DFT results

We ran DFT-r2SCAN on monoclinic Li₂Hg₂TeO₆ (No. 12) and found that its mean Bader basin volume (Li) is 3.2 Å³, its mean Bader basin volume (Hg) is 20.8 Å³, its mean Bader basin volume (Te) is 8.7 Å³ and its mean Bader basin volume (O) is 14.6 Å³.
When tetragonal LaIr₂Zn₉ intermetallic (No. 141) is calculated with DFT-r2SCAN, the mean Bader basin volume (La) is 22.4 Å³, the mean Bader basin volume (Ir) is 21.5 Å³ and the mean Bader basin volume (Zn) is 13.9 Å³.
We ran r2SCAN+rVV10 on Na2BaCaCl6 (R3) and found that its mean Bader basin volume (Na) is 9.0 Å³, its mean Bader basin volume (Ba) is 28.0 Å³, its mean Bader basin volume (Ca) is 13.6 Å³ and its mean Bader basin volume (Cl) is 35.6 Å³.
When orthorhombic cesium lithium scandium arsenide Cs₂LiScAs₂ (No. 72) is calculated with r2SCAN+rVV10, the mean Bader basin volume (Cs) is 38.6 Å³, the mean Bader basin volume (Li) is 4.2 Å³, the mean Bader basin volume (Sc) is 12.6 Å³ and the mean Bader basin volume (As) is 45.3 Å³.
When hexagonal yttrium scandium iridium telluride Y₃Sc₃IrTe₂ (No. 189) is calculated with DFT-r2SCAN, the mean Bader basin volume (Y) is 19.1 Å³, the mean Bader basin volume (Sc) is 14.7 Å³, the mean Bader basin volume (Ir) is 42.0 Å³ and the mean Bader basin volume (Te) is 39.0 Å³.
When orthorhombic CsHg₂S₂Br (No. 59) is calculated with r2SCAN+rVV10, the mean Bader basin volume (Cs) is 37.3 Å³, the mean Bader basin volume (Hg) is 25.5 Å³, the mean Bader basin volume (S) is 27.4 Å³ and the mean Bader basin volume (Br) is 41.2 Å³.
We ran DFT-r2SCAN on tetragonal Y₄Rh₂Pd intermetallic (No. 122) and found that its mean Bader basin volume (Y) is 16.5 Å³, its mean Bader basin volume (Rh) is 32.1 Å³ and its mean Bader basin volume (Pd) is 31.1 Å³.
When AgPd(CO3)2 (P-1) is calculated with DFT-r2SCAN, the mean Bader basin volume (Ag) is 17.8 Å³, the mean Bader basin volume (Pd) is 12.9 Å³, the mean Bader basin volume (C) is 3.2 Å³ and the mean Bader basin volume (O) is 12.6 Å³.
We ran DFT-r2SCAN on Na3NpZr2S6 (C2/m) and found that its mean Bader basin volume (Na) is 9.0 Å³, its mean Bader basin volume (Np) is 20.4 Å³, its mean Bader basin volume (Zr) is 13.7 Å³ and its mean Bader basin volume (S) is 29.7 Å³.
When Hf3RhIr2 (P4/mmm) is calculated with DFT-r2SCAN, the mean Bader basin volume (Hf) is 12.7 Å³, the mean Bader basin volume (Rh) is 20.7 Å³ and the mean Bader basin volume (Ir) is 22.6 Å³.
We ran r2SCAN+rVV10 on orthorhombic UBr₂Cl (No. 63) and found that its mean Bader basin volume (U) is 21.3 Å³, its mean Bader basin volume (Br) is 32.3 Å³ and its mean Bader basin volume (Cl) is 29.5 Å³.
When orthorhombic RbEuPO₄ (No. 62) is calculated with DFT-r2SCAN, the mean Bader basin volume (Rb) is 21.4 Å³, the mean Bader basin volume (Eu) is 18.7 Å³, the mean Bader basin volume (P) is 2.8 Å³ and the mean Bader basin volume (O) is 15.0 Å³.
When beta-Na₂ThF₆ is calculated with DFT-r2SCAN, the mean Bader basin volume (Na) is 8.3 Å³, the mean Bader basin volume (Th) is 16.2 Å³ and the mean Bader basin volume (F) is 14.1 Å³.
We ran DFT-r2SCAN on K2RhTe3O12 (R-3m) and found that its mean Bader basin volume (K) is 22.3 Å³, its mean Bader basin volume (Rh) is 10.8 Å³, its mean Bader basin volume (Te) is 8.5 Å³ and its mean Bader basin volume (O) is 14.5 Å³.
When tetragonal Y₂PdPt₃Ga₄ intermetallic (No. 115) is calculated with DFT-r2SCAN, the mean Bader basin volume (Y) is 15.6 Å³, the mean Bader basin volume (Pd) is 19.6 Å³, the mean Bader basin volume (Pt) is 25.1 Å³ and the mean Bader basin volume (Ga) is 14.2 Å³.
We ran DFT-r2SCAN on Fe2CoNi3 (Cmmm) and found that its mean Bader basin volume (Fe) is 10.5 Å³, its mean Bader basin volume (Co) is 10.8 Å³ and its mean Bader basin volume (Ni) is 11.4 Å³.